| formula | system | theory | remark | result |
|---|---|---|---|---|
| amorphous indium gallium zinc oxide with an atomic ratio of In:Ga:Zn = 5:1:6 | O atom (bonded to 1 In, 1 Ga and 2 Zn; 2.90 Å from the defect) at interstitial H (charge -1; as H on metal; nearest metals In at 1.8 Å, Ga at 2.2 Å, Zn at 2.6 Å, Zn at 2.7 Å and Ga at 2.9 Å) | LAK on r²SCAN geometries | such values missed their lab check; a learned potential made the glass; usually not the lowest form at this charge | ¹⁷O quadrupolar coupling constant C_Q -1.75 MHz |
| amorphous oxide of In and Ga in the atomic ratio 3:1 | O atom (bonded to 2 In and 1 Ga; 2.82 Å from the defect) at an O vacancy holding one H (charge +1; as H on metal; the missing O was bonded to 4 In; nearest metals In at 2.0 Å, In at 2.2 Å, In at 2.4 Å, In at 2.6 Å and In at 3.3 Å) | DFT (r2SCAN) | such values missed their lab check; a learned potential made the glass | ¹⁷O quadrupolar coupling constant C_Q 3.68 MHz; η (EFG) 0.87 |
| a-InGaZnO$_{4}$ at a low density of 5.53 g/cm³ | O atom (bonded to 1 In, 1 Ga and 2 Zn; 3.93 Å from the defect) at interstitial H (charge +1; as a hydroxyl; nearest metals In at 2.5 Å, In at 2.6 Å, Ga at 2.9 Å, In at 3.2 Å and In at 3.5 Å) | HSE06 on r²SCAN geometries | such values missed their lab check; a learned potential made the glass | ¹⁷O quadrupolar coupling constant C_Q 2.69 MHz |
| amorphous Ga-Zn oxide (Ga:Zn = 1:1) | O atom (bonded to 3 Ga at 1.84 to 1.99 Å), defect-free, quenched sample 7 | r²SCAN with semicore states | such values missed their lab check; a learned potential made the glass | ¹⁷O quadrupolar coupling constant C_Q 4.05 MHz |
| amorphous indium gallium zinc oxide with an atomic ratio of In:Ga:Zn = 2:1:3 | O atom (bonded to 2 In and 1 Zn; 3.28 Å from the defect) at interstitial H (charge +1; as a hydroxyl; nearest metals In at 2.6 Å, Ga at 2.6 Å, In at 2.7 Å, In at 3.1 Å and In at 3.2 Å) | LAK on r²SCAN geometries | such values missed their lab check; a learned potential made the glass; includes a lasting rearrangement of the glass | ¹⁷O quadrupolar coupling constant C_Q 4.44 MHz |
| amorphous oxide of In and Ga in the atomic ratio 1:2 | O atom (bonded to 1 In and 2 Ga; 3.33 Å from the defect) at an O vacancy (charge 0; the missing O was bonded to 2 In and 1 Ga; nearest metals In at 1.8 Å, Ga at 1.8 Å, In at 2.5 Å, Ga at 3.6 Å and Ga at 3.6 Å) | DFT (r2SCAN) | such values missed their lab check; a learned potential made the glass | ¹⁷O quadrupolar coupling constant C_Q 5.08 MHz; η (EFG) 0.07 |
| amorphous oxide of In and Ga in the atomic ratio 1:1 | O atom (bonded to 3 Ga; 3.76 Å from the defect) at interstitial H (charge +1; as a hydroxyl; nearest metals Ga at 2.4 Å, Ga at 2.5 Å, Ga at 2.5 Å, Ga at 2.6 Å and In at 3.2 Å) | HSE06 on r²SCAN geometries | such values missed their lab check; a learned potential made the glass | ¹⁷O quadrupolar coupling constant C_Q 5.12 MHz |
| amorphous oxide of Ga and Zn in the atomic ratio 2:1 | O atom (bonded to 2 Ga; 2.19 Å from the defect) at an O vacancy holding one H (charge +1; as H on metal; the missing O was bonded to 2 Ga and 1 Zn; nearest metals Ga at 1.8 Å, Zn at 2.1 Å, Ga at 2.7 Å, Ga at 3.6 Å and Ga at 3.6 Å) | LAK on r²SCAN geometries | such values missed their lab check; a learned potential made the glass | ¹⁷O quadrupolar coupling constant C_Q 4.31 MHz |
| amorphous indium gallium zinc oxide with an atomic ratio of In:Ga:Zn = 3:2:1 | O atom (bonded to 3 In and 1 Zn; 3.17 Å from the defect) at interstitial H (charge +1; as a hydroxyl; nearest metals Ga at 2.4 Å, Zn at 2.4 Å, Zn at 2.6 Å, In at 2.6 Å and In at 2.7 Å) | HSE06 on r²SCAN geometries | such values missed their lab check; a learned potential made the glass | ¹⁷O quadrupolar coupling constant C_Q -3.45 MHz |
| amorphous indium gallium zinc oxide with an atomic ratio of In:Ga:Zn = 3:1:1 | O atom (bonded to 3 In and 1 Zn at 2.09 to 2.19 Å), defect-free, melt-quenched sample 6 | LAK on r²SCAN geometries | such values missed their lab check; a learned potential made the glass | ¹⁷O quadrupolar coupling constant C_Q -1.69 MHz |
| amorphous In-Zn oxide (In:Zn = 1:5) | O atom (bonded to 4 Zn at 1.96 to 2.19 Å), defect-free, quenched sample 6 | LAK on r²SCAN geometries | such values missed their lab check; a learned potential made the glass | ¹⁷O quadrupolar coupling constant C_Q -2.11 MHz |
| amorphous oxide of Ga and Zn in the atomic ratio 1:5 | O atom (bonded to 4 Zn; 3.08 Å from the defect) at interstitial H (charge -1; as H on metal; nearest metals Zn at 1.6 Å, Zn at 1.7 Å, Zn at 2.4 Å, Zn at 2.4 Å and Zn at 3.0 Å) | DFT (r2SCAN) | such values missed their lab check; a learned potential made the glass; usually not the lowest form at this charge; the sign means little, as η is near 1 | ¹⁷O quadrupolar coupling constant C_Q 2.33 MHz; η (EFG) 0.97 |